Calculated properties

PBEsol predicts that N diffusion along the (11-22)[1-100] symmetric tilt grain boundary in hcp Ru (remark: the same calculation in r2SCAN missed its lab check) has a solute segregation energy from the preferred site in bulk ruthenium (negative for binding) of -0.77 eV.